Compound  Symmetry  Case  Functional  Remark  Result
titanium monosilicide  Cmmm  -  r2SCAN meta-GGA  -  DOS near EF (about ±0.4 eV) 0.562 states/eV per atom
Al2PtIr  P4/mmm  -  DFT (PBE)  -  lattice parameter along the a axis 2.898 Å; c 6.805 Å
Mg2GeSiN4  Pc  -  HSE03  -  computed width of the largest electronic gap close to EF 4.629 eV; computed HOMO-LUMO gap 4.629 eV
Sr2PbO4-type dicadmium stannate  -  (0 1 0) surface plane, 5.0 Å slab  DFT (PBEsol)  -  electron affinity 4.8 eV
AlInN2  R3m  selenium on the nitrogen site (SeN) (next to 1 Al and 3 In), sublattice concentration 1/14  LAK  doubtful: it includes the strain energy of another functional's geometry  substitution energy 3.5 eV
CoFeMn  P3m1  -  MEAM (force field)  -  V/N 12 Å³ per atom
CuSr2O4  I4/mmm  -  DFT (PBE)  doubtful  DOS near EF (about ±0.2 eV) 0.317 states/eV per atom
Hg3ZnCd4Se8  Cm  -  Stillinger-Weber (force field)  -  G_Hill 26.10 GPa; aggregate Young's modulus Y (VRH) 67.56 GPa; Γ-point frequency of the computational cell's topmost phonon branch 292.9 cm-1; ΔE_mix vs. Pmn21 CdHgSe2 and Pmn21 CdZnSe2 2.707 meV/atom